Simulation summary

## AgSe (space group C2/c)
DFT (LDA) results
density: 7.722 g/cm³
mean distance to the closest neighbouring atom: 2.527 Å
cell parameter a: 6.429 Å
unit-cell edge length b: 4.105 Å
lattice parameter c: 6.415 Å
angle between the a and c axes of the conventional cell: 108.4 °

## cubic Li6CuCl8 (space group Fm-3m)
DFT-PBE results
density: 2.382 g/cm³
mean distance to the closest neighbouring atom: 2.517 Å
cell parameter a: 10.27 Å
mean distance between the copper site and the 6 closest atoms: 2.458 Å

## ZrPt7Si5Ge3 (space group Pm)
DFT-PBEsol results
density: 11.93 g/cm³
mean distance to the closest neighbouring atom: 2.483 Å
cell parameter a: 6.086 Å
unit-cell edge length b: 3.564 Å
lattice parameter c: 11.71 Å
angle between the a and c axes of the conventional cell: 95.99 °

## rhombohedral Ag2TaSbO6 (space group R-3)
DFT-PBE results
density: 8.271 g/cm³
mean distance to the closest neighbouring atom: 2.089 Å
cell parameter a: 5.557 Å
lattice parameter c: 13.84 Å
mean distance between the silver site and the 3 closest atoms: 2.408 Å

## CsCl-type CaCd
DFT-PBE results
density: 4.459 g/cm³
mean distance to the closest neighbouring atom: 3.329 Å
cell parameter a: 3.844 Å
mean distance between the calcium site and the 8 closest atoms: 3.329 Å
lab value: a = 3.83 Å (bcc)

## orthorhombic Pb3HfNb2O9 (space group Cmmm)
DFT-PBE results
density: 9.030 g/cm³
mean distance to the closest neighbouring atom: 2.207 Å
cell parameter a: 5.807 Å
unit-cell edge length b: 17.43 Å
lattice parameter c: 4.106 Å
mean distance between the niobium site and the 6 closest atoms: 2.042 Å

## orthorhombic FeNiB (space group Ima2)
DFT-PBEsol results
density: 8.043 g/cm³
mean distance to the closest neighbouring atom: 2.112 Å
cell parameter a: 4.186 Å
unit-cell edge length b: 4.987 Å
lattice parameter c: 4.958 Å
mean distance between the nickel site and the 15 closest atoms: 2.454 Å

## monoclinic GaBAl4N6 (space group Cm)
DFT-PBEsol results
density: 3.837 g/cm³
mean distance to the closest neighbouring atom: 1.789 Å
cell parameter a: 11.10 Å
unit-cell edge length b: 3.037 Å
lattice parameter c: 7.246 Å
angle between the a and c axes of the conventional cell: 105.0 °

## cubic antimony dioxide (SbO2) (space group Fm-3m)
DFT-r2SCAN results
density: 7.125 g/cm³
mean distance to the closest neighbouring atom: 2.266 Å
cell parameter a: 5.234 Å
shortest interatomic distance involving Sb: 2.266 Å
lab value: SbO2 (orthorhombic, Pna21): density 6.64 g/cm³ (298 K)

## antiperovskite Mn3GaC
DFT-PBEsol results
density: 7.687 g/cm³
mean distance to the closest neighbouring atom: 2.037 Å
cell parameter a: 3.762 Å
mean distance between the gallium site and the 12 closest atoms: 2.660 Å
lab value: a = 3.884 Å (cubic antiperovskite)

## LiAlF4 (space group R-3m)
DFT-PBE results
density: 3.085 g/cm³
mean distance to the closest neighbouring atom: 1.960 Å
cell parameter a: 3.586 Å
lattice parameter c: 15.94 Å
mean distance between the aluminum site and the 8 closest atoms: 2.026 Å

## trigonal In2AlSb3 (space group P3m1)
DFT-r2SCAN results
density: 5.185 g/cm³
mean distance to the closest neighbouring atom: 2.751 Å
cell parameter a: 4.545 Å
lattice parameter c: 11.13 Å
mean distance between the antimony site and the 4 closest atoms: 2.784 Å

## In2TeP (space group Imma)
DFT-r2SCAN results
density: 5.773 g/cm³
mean distance to the closest neighbouring atom: 2.764 Å
cell parameter a: 6.971 Å
unit-cell edge length b: 7.133 Å
lattice parameter c: 8.982 Å
mean distance between the phosphorus site and the 2 closest atoms: 2.690 Å

## In5PS4Cl2 (space group Amm2)
DFT-r2SCAN results
density: 3.926 g/cm³
mean distance to the closest neighbouring atom: 2.569 Å
cell parameter a: 9.407 Å
unit-cell edge length b: 9.365 Å
lattice parameter c: 7.721 Å
average distance from the In site to its first coordination shell: 3.038 Å

## SiC (space group P-6m2)
DFT-PBE results
density: 3.648 g/cm³
mean distance to the closest neighbouring atom: 2.094 Å
cell parameter a: 2.860 Å
lattice parameter c: 2.576 Å
shortest interatomic distance involving Si: 2.094 Å
lab value: SiC (phase not stated): density 3.21 g/cm³ (platelets)

## CuMnSeTe (space group Fmm2)
rev-vdW-DF2 results
remark: not the ground state
density: 6.100 g/cm³
mean distance to the closest neighbouring atom: 2.485 Å
cell parameter a: 7.713 Å
unit-cell edge length b: 7.747 Å
lattice parameter c: 11.85 Å
mean distance between the manganese site and the 8 closest atoms: 2.636 Å

## rhombohedral MgSnO2 (space group R3m)
DFT-PBE results
density: 4.779 g/cm³
mean distance to the closest neighbouring atom: 2.105 Å
cell parameter a: 3.322 Å
lattice parameter c: 38.18 Å
mean distance between the tin site and the 4 closest atoms: 2.344 Å

## triclinic MgZrS3 (space group P1)
DFT-r2SCAN results
density: 3.204 g/cm³
mean distance to the closest neighbouring atom: 2.481 Å
cell parameter a: 3.690 Å
unit-cell edge length b: 6.312 Å
lattice parameter c: 9.603 Å
mean distance between the zirconium site and the 6 closest atoms: 2.586 Å

## trigonal Pb3C2Ge (space group P3m1)
DFT-PBE results
density: 8.406 g/cm³
mean distance to the closest neighbouring atom: 2.400 Å
cell parameter a: 3.980 Å
lattice parameter c: 10.34 Å
average distance from the Pb site to its first coordination shell: 2.384 Å

## tetragonal manganese disilicide (MnSi2) (space group I4/mcm)
DFT-PBEsol results
density: 5.037 g/cm³
mean distance to the closest neighbouring atom: 2.386 Å
cell parameter a: 5.637 Å
lattice parameter c: 4.610 Å
mean distance between the manganese site and the 10 closest atoms: 2.403 Å
lab value: MnSi2 (phase not stated): density 5.24 g/cm³ (286 K)

## ZnAl2SiN4 (space group Pm)
DFT-PBEsol results
density: 4.051 g/cm³
mean distance to the closest neighbouring atom: 1.813 Å
cell parameter a: 4.997 Å
unit-cell edge length b: 3.059 Å
lattice parameter c: 5.456 Å
angle between the a and c axes of the conventional cell: 90.30 °

## tetragonal NaLiI6O16 (space group P-4), -1.6% isotropic strain within the (100) plane
DFT-PBE results
remark: doubtful: the cells may differ in a second way, such as a distortion that only some of them made, so their differences needn't come from the stated change
density: 4.444 g/cm³
mean distance to the closest neighbouring atom: 1.889 Å
min. Li–1NN distance: 2.180 Å
distance from Li to its farthest first-shell neighbor: 2.215 Å
out-of-plane strain normal to (100): 2.398 %

## orthorhombic SbB3N4 (space group Pmm2)
PBE+D3(BJ) results
density: 3.332 g/cm³
mean distance to the closest neighbouring atom: 1.481 Å
cell parameter a: 2.638 Å
unit-cell edge length b: 6.462 Å
lattice parameter c: 6.145 Å
mean distance between the antimony site and the 3 closest atoms: 2.233 Å

## Nb7NiSi8 (space group Pm)
DFT-r2SCAN results
density: 6.477 g/cm³
mean distance to the closest neighbouring atom: 2.468 Å
cell parameter a: 6.447 Å
unit-cell edge length b: 3.703 Å
lattice parameter c: 10.03 Å
angle between the a and c axes of the conventional cell: 91.33 °